First-principles data

Task: estimate the PBEsol result for Ag3Se4Ti in P-43m, No. 215.
Answer: lowest zone-center optical phonon frequency (negative if imaginary) 31.67 cm⁻¹